DFT results

When SnPdF<sub>6</sub> in #163 (at 600 K) is calculated with r2SCAN, the κ<sub>L</sub> ∥ a (within one 100 nm grain) is 1.5 W/m-K, the intragrain lattice thermal conductivity along b for a grain size of 100 nm is 1.5 W/m-K and the c-axis lattice thermal conductivity of a single 100 nm grain is 2.4 W/m-K.
When NbAs in #187 is calculated with r2SCAN, the highest phonon energy ħω_max is 36 meV.
When RbBe<sub>2</sub>B<sub>3</sub>O<sub>7</sub> in #31 is calculated with r2SCAN, the calculated band gap of the nonpolar reference structure is 4.11 eV.
When Ba<sub>2</sub>NbO<sub>9</sub>P<sub>2</sub>F in #4 is calculated with r2SCAN (remark: signs depend on the cell's orientation), the NLO coefficient d22 is 0.90 pm/V, the NLO coefficient d16 is -0.54 pm/V, the NLO coefficient d23 is 0.33 pm/V and the NLO coefficient d14 is 0.10 pm/V.
When WSnZnO<sub>6</sub> in #163 is calculated with r2SCAN, the strongest IR peak position is 643 1/cm, the maximum IR mode intensity is 2217 km/mol, the sum of infrared (IR) band intensities is 11338 km/mol and the wavenumber of the highest-lying longitudinal polar phonon is 792 1/cm.
When LiTcO<sub>4</sub>·3H<sub>2</sub>O in #186 is calculated with r2SCAN and r2SCAN+rVV10, the static dielectric constant κ is 5.5.
When Mg2SnGeP4 in I-4 is calculated with r2SCAN, the isotropic average of the static dielectric tensor is 10.7, the average polar optical phonon energy ħω_po is 46 meV and the ⟨ħω_ph⟩ is 30 meV.
We ran r2SCAN with spin–orbit coupling on holes in beta-As2Te3 in R-3m (remark: The undoped crystal's own electrons and holes change the coefficient by 10 μV/K or more up to 10¹⁸ per cm³ at 300 K, up to 10¹⁹ at 600 K and up to 10²⁰ at 900 K, and the second set's often at heavier doping and lower temperature too. Those values, of which some even have their sign reversed, hang on the gap, and on giving electrons and holes the same relaxation time. r2SCAN usually makes a gap too narrow. HSE06 gives these bands a gap of 0.38 eV) and found that its maximum S²σ/τ at 300 K for abs(S) ≥ 100 μV/K is 14 ×10¹⁰ W/(m K² s).